{"compound": "adsorbed MoCl₅ on the O-terminated TiN(111) surface, where O fully occupies the next N layer and every third O carries one H", "system": "intact molecule, surface coverage 1.08 nm^-2", "method": "rev-vdW-DF2", "remark": "an idealized termination; a bond of the surface opens", "shortest Cl_ads–Ti_surf bond distance [Å]": 2.44}
{"compound": "atomic Cl adsorbed on Si/Ti-terminated C54-TiSi2(131) (axes a < b < c)", "method": "rev-vdW-DF2", "smallest bond length between Cl of the adsorbate and Ti of the surface [Å]": 2.23}
{"compound": "TaCl₅ adsorbed on the clean anatase TiO₂(101) surface", "system": "intact molecule, surface coverage 0.86 nm^-2", "method": "r2SCAN+rVV10", "shortest Cl_ads–Ti_surf bond distance [Å]": 2.62, "shortest Ta_ads–O_surf bond distance [Å]": 1.99, "largest change in tantalum-chlorine bond length on adsorption [Å]": 0.209}